Computed values

crystal & symmetry & system & measured & functional & remark & result \\
\hline
diamond-cubic Ge & - & substitutional Fe, spin magnetic moments of 5 and 4 μB in charge states -1 and -2, respectively & Ge (Fd-3m): defect level above the valence band = 0.34 eV (for Fe, double acceptor, first ionisation level), defect level below the conduction band = 0.27 eV (for Fe, second acceptor level of double acceptor) & HSE06 & - & transition level above valence band (-1/-2) 0.49 eV; transition level below conduction band (-1/-2) 0.30 eV \\
an adatom of P on free-standing monolayer 2H-MoS2 & - & - & - & dielectric-dependent range-separated hybrid r2SCAN & the same atoms are lower as another defect; such values missed their lab check & transition level above valence band (+1/0) 0.85 eV; transition level below conduction band (+1/0) 1.90 eV; transition level relative to the vacuum level (+1/0) -5.81 eV; transition level above valence band (0/-1) 2.22 eV; transition level below conduction band (0/-1) 0.54 eV; transition level relative to the vacuum level (0/-1) -4.44 eV \\
beta-Si$_{3}$N$_{4}$ & No. 176 & As on the Si site & - & G0W0@r2SCAN + r2SCAN relaxation energies & an unsure finite-size correction; the host's gap may be too narrow; not converged with the cell's size; not checked against measurements & transition level above valence band (-1/-3) 5.38 eV \\
wurtzite ZnO & P63mc & interstitial Ru & - & r2SCAN with HSE06 band edges & a lower state may be missing; less sure for a partly filled d or f shell; an unsure finite-size correction; the host's gap may be too narrow & transition level above valence band (+3/+2) 1.05 eV; transition level below conduction band (+3/+2) 1.49 eV \\